Calculated properties

- RuCl2(CO)3 adsorbed on Al-terminated RuAl(100) precovered with 3.7 C2H5 per nm², 1.07 nm² cell: rev-vdW-DF2 (remark: the layer rearranges into a higher form than its reference, and a lower one may exist) minimum adsorbate–surface Ru–Al distance 2.89 Å, minimum adsorbate–surface O–Al distance 2.02 Å, minimum adsorbate–surface Cl–Al distance 2.30 Å, longest Ru-C bond length in the adsorbate 1.94 Å, longest C-O bond length in the adsorbate 1.21 Å, longest Ru-Cl bond length in the adsorbate 2.53 Å